DFT results

Formula, System, Functional, Remark, "log10 of the equilibrium fractional coverage of the molecular (non-dissociated) precursor state at 250 °C, ignoring its reactions"
pristine Cu(111), "HfCl4 adsorbed on a full inhibitor layer of butyltrihydroxysilane (bound by Si(nBu)(OH)3 → SiC4H11O3* + ½ H2; 5.4 per nm²), supercell area 1.48 nm², p_gas = 10 Pa", transition-state theory on r²SCAN+rVV10, not checked against measurements; the reference layer relaxed to a lower form; with estimated vibrations, -10.4